VFeO3 in #161 by r2SCANh -> formation energy per atom -2.33 eV per atom